Calculated properties

Task: estimate the PBEsol + Landauer transport result for B at the Σ3(112)[1-10] symmetric tilt GB in fcc Cu (at interstitial sites, 3.19 atoms nm⁻² of solute) (remark: the same calculation in r2SCAN missed its lab check on pure metals' clean boundaries; the solute changed the boundary's structure; may not be converged).
Answer: specific resistance added to the clean boundary's 0.146 fΩ m², specific resistance 0.250 fΩ m², mean electron reflection probability 22.0 % and Landauer conductance per area 0.8800 ×10¹⁵ S/m²

Task: estimate the r²SCAN+rVV10 result for the etch step (*N)2(*NH)SiH + H2O(g) → (*N)2SiH(OH)···*NH2 (H2O adding across the Si-N back bond (to *NH)) on (0001) β-Si3N4 bearing 6.0 Si-H bonds and 6.0 NH groups per nm² (simulation cell of 1.50 nm²).
Answer: calculated gap of the thin slab with its surface states (before the step) 4.51 eV, calculated gap of the thin slab with its surface states (at the transition state) 4.56 eV and calculated gap of the thin slab with its surface states (with the products adsorbed) 4.52 eV

Q: What does binary-encounter-Bethe (BEB) theory on G0W0 levels//ωB97X-D3(BJ) give for gaseous GeH3(NHtBu) (name: (tert-butylamino)germane) (remark: not checked against measurements)?
A: The electron energy at the peak of the ionization cross section is 70 eV.

Task: estimate the RPBE + harmonic transition-state theory on rescaled r²SCAN geometries and vibrations result for interstitial N (N_i) diffusion in niobium trialuminide (NbAl3) [I4/mmm] (direction of minimum diffusion coefficient: [001]) (remark: not checked against measurements).
Answer: log10 of the diffusivity in m²/s (100 °C) -21.9, log10 of the diffusivity in m²/s (400 °C) -14.7, log10 of the diffusivity in m²/s (800 °C) -11.3, activation energy of diffusion (Arrhenius slope at 400 °C) 1.20 eV and log10 of the diffusion prefactor D0 in m²/s (400 °C) -5.7

Q: What does DFT (r2SCAN) give for Si on Ga's site next to interstitial N in wurtzite GaN [P63mc] (charge +1, Cs symmetry, local vibrational mode: the 8th highest of 11, in a phonon gap)?
A: The share of the mode's kinetic energy (on the defect's N) is 0.27, the share of the mode's kinetic energy (on an N 1.35 Å from the defect's N) is 0.17, the share of the mode's kinetic energy (on an N 1.78 Å from the defect's Si, the higher in share of 2 such) is 0.15, the share of the mode's kinetic energy (on an N 1.78 Å from the defect's Si, the lower in share of 2 such) is 0.12, the share of the mode's kinetic energy (on the defect's Si) is 0.08 and the share of the mode's kinetic energy (on a Ga 1.93 Å from the defect's N) is 0.05.

Task: estimate the PBEsol on HSE06 geometries result for a substitutional Be atom paired with a substitutional As atom in cubic diamond (carbon) (charge 0, spin 1/2, about C3v symmetry, nucleus: As with 3 C at 1.80 Å and 1 Be at 1.89 Å, part of the defect and with the most spin) (remark: the isotropic part lacks core polarization; in a test radical the isotropic part was over 25% off the all-electron value).
Answer: isotropic ⁷⁵As hyperfine coupling a 1376 MHz and axial ⁷⁵As hyperfine coupling b (A∥ = a + 2b) 106 MHz

Q: What does HSE06 on r²SCAN geometries give for an O atom (bonded to 3 In and 1 Zn; 2.69 Å from the defect) at interstitial H (charge +1; as a hydroxyl; nearest metals Ga at 2.3 Å, In at 2.5 Å, Zn at 2.5 Å, In at 2.8 Å and In at 3.4 Å) in amorphous InGaZnO4 (remark: such values missed their lab check; a learned potential made the glass; includes a lasting rearrangement of the glass)?
A: The quadrupole coupling C_Q of ¹⁷O is 3.12 MHz.

Q: What does r²SCAN+rVV10 give for Sr/Hf co-doped rocksalt AlN with 8.33% Sr and 8.33% Hf on the cation sites (unstressed, disorder represented by a single Al40Sr4Hf4N48 quasirandom cell)?
A: The effective coordination number of Al is 5.3, the mean bond length of Al is 2.033 Å, the effective coordination number of Hf is 5.7, the mean bond length of Hf is 2.156 Å, the effective coordination number of Sr is 5.9 and the mean bond length of Sr is 2.368 Å.

Task: estimate the hybrid DFT (HSE06) result for oxygen vacancy near the HfO2/GaN(0001) interface (GaN(000-1)/a-HfO2, N face, interface 2, 2.1 Å into a-HfO2, site coordinated by 3 Hf, Fermi energy at the GaN valence-band edge, vs. O2 molecules) (remark: one site in one model; a lower structure may be missing; not checked against measurements).
Answer: formation energy (charge +2) 1.10 eV

Task: estimate the r²SCAN + one-dimensional multiphonon theory with HSE06 coupling result for F at an interstitial site paired with Cl at the C position in 4H-silicon carbide (C_h site, net magnetic moment 1 μB when the charge is +1 and 0 μB when it is 0) (remark: depends on the cell's size; other routes probably dominate; such values missed their lab check badly, and real capture can be far faster).
Answer: direct multiphonon capture cross-section at 300 K (electron capture at charge +1) 5.4e-14 cm²

Task: estimate the HSE06 ΔSCF on r²SCAN+rVV10 geometries result for a C atom (in C5H7O2; bonded to H and 2 C) of reacted acetylacetone (enol) (split into C5H7O2 (on Y) and H (on O)) on fluorinated (111)-oriented bixbyite Y2O3 surface with 3.1 μ-F per nm² (surface concentration Γ = 0.52 nm⁻²) (remark: not checked against measurements; other products may be lower).
Answer: core-level C 1s binding-energy shift (relative to C bonded to H and 2 C in gaseous Hacac) -1.03 eV

Task: estimate the r²SCAN+rVV10 result for one HF molecule in amorphous SiO2 of ordinary density, built by bond switching (at one cell's lowest site, centred 2.49 Å from the nearest atom of the undisturbed glass, closest contact H to O 1.62 Å, at rest) (remark: the glass is a bond-switching model).
Answer: Bader charge of the molecule -0.05 e, bond length in the molecule 0.957 Å, largest displacement of an atom of the glass 0.12 Å and strain energy of the glass 0.07 eV

Q: What does hybrid DFT (HSE06) give for H at an interstitial site paired with a missing Al atom in aluminum arsenide (AlAs) (lowest-energy configuration for each charge state) (remark: the spin is unsure; not checked against measurements)?
A: The transition level above valence band (0/-1) is 0.68 eV, the pressure coefficient of the transition level's height above the valence band (0/-1) is -10 meV/GPa and the pressure coefficient of the transition level's depth below the conduction band (0/-1) is -10 meV/GPa.

Task: estimate the harmonic transition-state theory on r²SCAN+rVV10//rev-vdW-DF2 result for the elementary step Ti(CH3CH(CH2)O)* ⟶ Ti* + CH3CH(CH2)O* on Si/Ti-terminated Ti5Si3(0001) (remark: the same calculation in rev-vdW-DF2 missed its lab check on barriers; run without spin, with rev-vdW-DF2's change with spin added; the barrier may be too low, as DFT didn't follow the whole path).
Answer: log10 of the forward rate constant in s⁻¹ (200 °C) -2.5, log10 of the forward rate constant in s⁻¹ (300 °C) 0.2 and log10 of the forward rate constant in s⁻¹ (400 °C) 2.1

Task: estimate the RPBE on r²SCAN+rVV10 geometries result for a capacitor stack at 0 V (film: wurtzite Al0.67Sc0.33N (0001), both electrodes: Ru (0001)) (8 cation planes thick, ordered alloy with zigzag chains of the rarer cation, hcp Ru strained to fit the film, abrupt single-domain model, with 1/3 N removed for each outermost cation at its top interface, polarized away from the top interface) (remark: not checked against measurements).
Answer: out-of-plane electric field in the film (negative if it opposes the polarization) 2.3 MV/cm

Task: estimate the PBEsol ΔSCF on r²SCAN+rVV10 geometries result for a C atom (in C11H24N3Zr; bonded to 3 H and N; one of 5 alike) of reacted ZrCp(NMe2)3 (turned into C11H24N3Zr (with H from the slab, on Hf and O)) on hydroxyl-covered monoclinic HfO2(001) with a bridging OH density of 7.6 × 10¹⁴ cm⁻² (surface concentration Γ = 0.95 nm⁻²) (remark: its lab check passed, but had no case like this; other products may be lower).
Answer: core-level C 1s binding energy (from the vacuum level of the adsorbate-free surface, calibrated to one measured line) 290.71 eV

Task: estimate the PBEsol at r²SCAN's lattice result for In at the Zn position paired with Al at the Zn position in zinc(II) selenide (ZnSe) (charge 0, Cs symmetry, local vibrational mode: the 2nd highest of 3).
Answer: harmonic wavenumber (64-site cell, one k-point) 325 cm-1

Q: What does a collision-limit estimate on ωB97M-V//PBE0-D3(BJ) with Lindemann falloff give for the gas-phase reaction Ru(Me-amd)2(CO)2 → Ru(Me-amd)2(CO) + CO (Me-amd: N,N'-dimethylacetamidinate) (remark: not checked against measurements)?
A: The log10 of an upper bound on the rate constant in s⁻¹ (300 °C, in 100 Pa of N2) is 3.6.

Q: What does rev-vdW-DF2 give for the dissociation of adsorbed Rh(C2H4)2 into adsorbed Rh(C2H4) and C2H4 on mixed Al/Rh-terminated RhAl(110) precovered with 11.9 aluminum atoms per nm² (in-plane cell area 1.01 nm²) (remark: this method missed its lab check on clean surfaces' barriers; it binds differently on the clean surface)?
A: The energy of the transition state less that on the clean surface, both relative to the gas is -1.64 eV.

Q: What does RPBE//rev-vdW-DF2 give for adsorbed SiH2Cl2 → adsorbed SiH2Cl + adsorbed Cl on Ni/Si-terminated NiSi(111) bearing 1.9 Me-amd ligands per nm² (1.54 nm² cell, Me-amd: N,N'-dimethylacetamidinate) (remark: the search may have missed a lower arrangement of the layer; getting through the layer probably has a higher barrier; an earlier saddle may be higher; the clean surface's cell may differ in width; the clean surface's value is doubtful; it binds differently on the clean surface)?
A: The energy of the transition state less that on the clean surface, both relative to the gas is -0.17 eV.

Q: What does hybrid DFT (HSE06) give for Pb at the Nb position in ζ-niobium(V) oxide?
A: The distance from the Pb atom to its nearest neighbour, O (charge +1) is 2.09 Å, the displacement of the Pb atom from the lattice site (charge +1) is 0.12 Å, the distance from the Pb atom to its nearest neighbour, O (charge -1) is 2.04 Å, the displacement of the Pb atom from the lattice site (charge -1) is 0.06 Å, the distance from the Pb atom to its nearest neighbour, O (charge -3) is 2.27 Å and the displacement of the Pb atom from the lattice site (charge -3) is 0.31 Å.

Q: What does LAK on r²SCAN geometries give for an O atom (bonded to 1 In and 3 Zn; 3.17 Å from the defect) at an O vacancy holding one H (charge +1; as H on metal; the missing O was bonded to 2 In and 1 Zn; nearest metals Zn at 1.8 Å, In at 2.0 Å, In at 2.3 Å, In at 3.2 Å and Zn at 3.5 Å) in amorphous In-Zn oxide (In:Zn = 1:2) (remark: such values missed their lab check; a learned potential made the glass)?
A: The quadrupole coupling C_Q of ¹⁷O is 2.73 MHz.

Q: What does r²SCAN with a full core hole give for an O atom (neighbours Ga at 1.89 Å (which has 4 O), Ga at 1.93 Å (5 O), In at 2.25 Å (6 O), Ga at 2.26 Å (5 O)) in amorphous indium-gallium oxide (1:5 In:Ga) (quenched, defect-free, sample ID 6, 1 eV broadening applied, energy calibrant: measured ZnO peak) (remark: such values missed their lab check; a learned potential made the glass)?
A: The onset of the O K-edge absorption (where the cross-section reaches 0.25 Mb) is 532.77 eV, the centroid of the O K-edge absorption (over 528 to 548 eV) is 538.55 eV, the peak energy of the O K-edge absorption (1st of 3 peaks) is 534.3 eV, the peak energy of the O K-edge absorption (2nd of 3 peaks) is 538.0 eV and the peak energy of the O K-edge absorption (3rd of 3 peaks) is 540.1 eV.

Q: What does DD-r²SCAN + one-dimensional multiphonon theory with HSE06 coupling give for H at an interstitial site paired with Si at the Zn position in zinc(II) oxide (ZnO) (N↑ − N↓ equivalent to 1 μB at q = +2 and 0 μB at q = +1) (remark: one charge is never the lowest (negative U); the pair isn't bound at some charges; near or past the s-wave limit, so it only shows fast capture; such values missed their lab check badly, and real capture can be far faster)?
A: The direct multiphonon capture cross-section at 300 K (electron capture at charge +2) is 1.8e-12 cm².

Task: estimate the r²SCAN+rVV10 with HSE06 band edges result for Re at the Al position in ordered Ga0.5Al0.5Sb [P-4m2] (alloy with ordered site occupancies, growth conditions best suited to forming the defect, μ_Re − μ_Re(elemental) = -0.21 eV, μ_Al − μ_Al(elemental) = -0.48 eV) (remark: the defect may not keep this charge in a larger cell; not checked against measurements).
Answer: formation energy with Fermi level at valence band top (charge +2) 3.26 eV

Q: What does rev-vdW-DF2 give for F(ads) on tetragonal WSi2(112) with Si termination and 12.1 O(ads) per nm² already present (in-plane cell area 1.24 nm²) (remark: the surface itself rearranges; the layer rearranges into a higher form than its reference, and a lower one may exist; may include a further rebuilding of the surface)?
A: The net Bader charge on the adsorbate is -0.84 e, the work function change on adsorption is -0.19 eV and the highest harmonic wavenumber of the adsorbate is 707 cm-1.

Q: What does ωB97M-V/C-PCM//B3LYP-D4 give for the Ge-Ge bond oxidation of Ge(OH)3-GeH3 (germanium cluster model) by H2O2 with HCl in aqueous solution (3 further explicit waters, etchant at 1 mol/L, its parts already together, a second alternative to the lowest path found, multistep oxidation) (remark: this method missed its lab check; rough, as a constrained structure stands in for a saddle; probably too high, as this functional overestimates saddles with a long O-O bond; ωB97M-V's barriers for Ge and SiGe are far above those from measured etch rates)?
A: The Gibbs energy barrier at 25 °C (largest rise from the reactants or any minimum reached first) is 118.6 kJ/mol.

Q: What does HISS give for F_O in amorphous In-Ga-Zn-O (In:Ga:Zn = 1:3:2) (at an O site with original bond lengths of 1.84 and 1.85 Å (Ga–O) and 1.99 Å (Zn–O)) (remark: a learned potential made the glass; not checked against measurements; one site in one model; it settled at another place or with other bonds)?
A: The Fermi level, counted upwards from the conduction band minimum, at which the ion takes two electrons and parts into a neutral O vacancy and a distant ion (charge +1) is -0.20 eV.

Task: estimate the DFT (PBEsol) result for polar orthorhombic (Pca21) HfO2 with Y on 12.5% of the cation sites and Mo on 6.25% of the cation sites (mechanically free, single SQS configuration Hf26Y4Mo2O64, uniform polarization flip, spacer layers turn polar and polar layers turn into spacers) (remark: not checked against measurements).
Answer: energy of the reversed state relative to the start, with the dopants left in place 7.5 meV per formula unit and spontaneous polarization (half the charge switched along c) 48.2 μC/cm²

Task: estimate the DFT (PBEsol) result for the band of the bend of OH bonded to Al and Hf (the higher in wavenumber of 2 such; one mode per cell) at the reacting site after the step O-H* + Hf(NMe2)4 → O-Hf(NMe2)3* + HNMe2 on (10-10) surface of AlN with one OH group bonded to each outermost aluminum and one hydrogen atom to each outermost nitrogen (in-plane cell area of 0.9 nm²) (remark: not checked against measurements; the product may have lower forms; rough, from few k-points).
Answer: infrared intensity (per cell, summed over both in-plane directions) 170 km/mol

Q: What does ωB97M-V/SMD//B3LYP-D4 give for the reaction of aqueous HF plus H3O⁺ that breaks the Hf–N bond in a Hf(OH)3-NH2 cluster representing the oxidized surface of hafnium nitride (extra explicit H2O: 3, etchant: 1 mol/L, preassociated, pathway: metal binds incoming ligand first) (remark: this method missed its lab check; the change with temperature is unreliable; the metal has fewer neighbors than in many solids, so may react far more easily than its film; the metal may hold too few waters; ωB97M-V's barriers on metals are below measured ones)?
A: The Gibbs energy barrier at 80 °C (largest rise from the reactants or any minimum reached first) is 40.7 kJ/mol and the log10 of the Eyring rate per bond in s⁻¹ (80 °C, 1 mol/L of preassociated etchant) is 6.8.

Q: What does PBEsol on rescaled r²SCAN geometries give for a free-standing 2.98 nm thick (001) film of TiSi2 [Fddd] (with a the shortest axis and c the longest, 14 atomic layers, with 5.1 H atoms/nm² adsorbed in an ordered layer on the top face, 300 K, current along [100]) (remark: not checked against measurements)?
A: The ballistic conductance per width is 20.7 G₀/nm, the ballistic conductance per cross-sectional area is 0.540 ×10¹⁵ S/m², the ratio to the bulk's ballistic conductance per area is 0.803, the ratio to the bulk's conductivity (at the same constant relaxation time) is 0.632 and the ratio to the clean film's ballistic conductance (along the same crystal direction) is 0.988.